Simulation summary

compound & theory & Δ$_{r}$H(298 K) [kJ mol⁻¹] \\
\hline
gas-phase reaction CH3CH(CH3)CH3 → CH3CHCH3 + CH3 & ωB97M(2)//PBE0-D3(BJ) & 374.7 \\